Simulation summary

Formula  Space group  System  Method  Remark  Result
C5F2BrI2N  P21/c  -  r2SCAN+D3(BJ)  -  average volume per atom 20.1 A^3/atom
tetragonal LaNaO6Si2  P4/mmm  -  HSEsol  -  calculated electronic band gap 4.93 eV
orthorhombic Ga2In3N3Sb2  Imm2  -  PBEsol  -  average volume per atom 19.5 A^3/atom
trigonal Cd5Hg3S7Se  P3m1  -  AM05  -  average volume per atom 25.9 A^3/atom
tetragonal Co4Ge6Ta  I-42m  -  BLYP  doubtful: the average over energy may be far from the value at the Fermi level itself, and can even change the other way  N(E) within ~0.4 eV of EF 0.554 states/eV per atom
VTe2  P63mc  +2.25% biaxial strain in the (0001) plane  vdW-DF2  -  net spin moment 0.41 μB/atom
Pb2ScBiSn2O9  Cmmm  -  HSE06  -  calculated electronic band gap 3.13 eV
LaRhAuGa2  P4/nmm  -  r2SCAN  -  average volume per atom 19.9 A^3/atom